Q: What does transition-state theory on r²SCAN+rVV10 give for bis(cyclopentadienyl)ruthenium adsorbed on dehydrated amorphous SiO2 with 1.4 free OH groups per nm² and strained, exposed Si atoms (supercell area 1.45 nm², p_gas = 10 Pa) (remark: not checked against measurements; one patch of a glass that a learned potential made; the slab has a lower form)?
A: The base-10 logarithm of the equilibrium fractional coverage of the intact adsorbate at 250 °C, without reactions is -5.2.

Q: What does transition-state theory on ωB97M-V//r²SCAN+rVV10 give for tetrakis(dimethylamido)hafnium adsorbed on a full inhibitor layer of imidazole (bound by imidazole + OH* → C3H3N2* + H2O; 3.3 per nm²), less one molecule per cell, on a-HfO2 with an OH site density of 6.7 sites/nm² (supercell area 1.19 nm², p_gas = 10 Pa) (remark: not checked against measurements; a better pose may have been missed; one patch of a glass that a learned potential made; with estimated vibrations)?
A: The base-10 logarithm of the equilibrium fractional coverage of the intact adsorbate at 250 °C, without reactions is -2.4.

Task: estimate the transition-state theory on r²SCAN+rVV10 result for tetrakis(dimethylamido)hafnium adsorbed on a full inhibitor layer of (dimethylamino)dimethyl(octyl)silane (bound by SiMe2(nOct)(NMe2) → SiC11H26N* + CH3*; 1.3 per nm²), less one molecule per cell, on bare W(110) (1.48 nm² cell, gas at 10 Pa) (remark: not checked against measurements; with estimated vibrations).
Answer: base-10 logarithm of the equilibrium fractional coverage of the intact adsorbate at 250 °C, without reactions -5.1

Q: What does transition-state theory on r²SCAN+rVV10 give for MoO2Cl2 adsorbed on a full inhibitor layer of octylphosphonic acid (bound by OctPO3H2 → PC8H18O3* + ½ H2; 5.0 per nm²) on pristine TiN(100) (supercell area 1.78 nm², p_gas = 10 Pa) (remark: not checked against measurements; with estimated vibrations)?
A: The base-10 logarithm of the equilibrium fractional coverage of the intact adsorbate at 400 °C, without reactions is -9.0.

Task: estimate the transition-state theory on rev-vdW-DF2//r²SCAN+rVV10 result for bis(cyclopentadienyl)dimethylhafnium adsorbed on a full inhibitor layer of 3-hexyne (bound by hexyne → C6H9* + ½ H2; 2.7 per nm²) on bare Cu(111) (1.48 nm² cell, gas at 10 Pa) (remark: not checked against measurements; with estimated vibrations).
Answer: base-10 logarithm of the equilibrium fractional coverage of the intact adsorbate at 250 °C, without reactions -9.9